Computed values

Ni3Pt2CoFe2 (#25) was studied in DFT-PBEsol, where its total magnetic moment per atom equals 1.31 μB/atom.
Within PBE+D3(BJ), V2SSeTe2 (P3m1) is found to have a total magnetic moment per atom of 0.28 μB/atom.
Within DFT (LDA), MnTh2N3 (#12) is found to have a total magnetic moment per atom of 0.00 μB/atom.
Within DFT-HSE06, CrTi3ZrN5 (I4mm) (-2.4% biaxial strain in the (001) plane, other dimensions held) is found to have a total magnetic moment per atom of 0.17 μB/atom.
AlFe2BiO6 (#146) was studied in SCAN, where its total magnetic moment per atom equals 0.00 μB/atom.
Within WC, V2SbAsS6 (#8) is found to have a total magnetic moment per atom of 0.40 μB/atom.
Within DFT-PBEsol, FeMoWB2 (#65) is found to have a total magnetic moment per atom of 0.33 μB/atom.
VTiHf2O8 (#111) (using the Hf2ZrTiO8 cell parameters) was studied in PBEsol+U, where its total magnetic moment per atom equals 0.08 μB/atom.
Sb2AlFeO6 (#25) (using the Sb2RuFeO6 cell parameters) was studied in LAK, where its total magnetic moment per atom equals 0.50 μB/atom.
EuK3RbBr6 (#167) was studied in PBE+U, where its total magnetic moment per atom equals 0.64 μB/atom.
Al2CoIr (#123) (uniaxial strain ε = -2% along [110]) was studied in rSCAN, where its total magnetic moment per atom equals 0.09 μB/atom.
Within DFT (LDA), Pt2Fe5Ru (#65) (under +2.25% shear between [100] and [010]) is found to have a total magnetic moment per atom of 1.57 μB/atom.